Q: What does PBEsol give for antisite disorder in PtSi [Pnma] (long-range order parameter 0.50, where 1 is ordered and 0 random) (remark: the perfect host distorts too; the lattice partly rebuilt itself on relaxing; a cell changed shape, which a film might not allow; not fully relaxed)?
A: The typical distance from Pt to the nearest Pt is 2.78 Å, the typical distance from Pt to the nearest Si is 2.37 Å and the typical distance from Si to the nearest Si is 2.57 Å.